Simulation summary

compound, space group, method, mean imaginary dielectric constant ε₂ due to interband transitions at wavelengths of 800 to 2500 nm
tetragonal YCo2As2, I4/mmm, r2SCAN meta-GGA, 23
orthorhombic LiNb4O6, Pmmm, r2SCAN meta-GGA, 6.3
tetragonal Nb2Ru5GaB2, P4/mbm, r2SCAN meta-GGA, 21
monoclinic Hf2RhGe2, C2/m, r2SCAN meta-GGA, 28
Zr4PtC2, Cmcm, r2SCAN meta-GGA, 34
monoclinic Au8ZnSn2, C2/m, r2SCAN meta-GGA, 61
tetragonal VZnGa, P4/nmm, r2SCAN meta-GGA, 27
orthorhombic Ba2Ru4Ge3As, Amm2, r2SCAN meta-GGA, 16
Y2Ir4GaSn3, P-4m2, r2SCAN meta-GGA, 31
PdPtZn3, Cmcm, r2SCAN meta-GGA, 27
tetragonal CaAuZnGe2, I-4m2, r2SCAN meta-GGA, 16
tetragonal Ca2Cu6P5, I4/mmm, r2SCAN meta-GGA, 11
tetragonal Hf3Po2, I4/mmm, r²SCAN+rVV10, 8.6
tetragonal WPt6Cu, P4/mmm, r2SCAN meta-GGA, 62
Pd7AgP2, I4/mmm, r2SCAN meta-GGA, 39
rhombohedral Y8GeTe4S3, R-3m, r²SCAN+rVV10, 16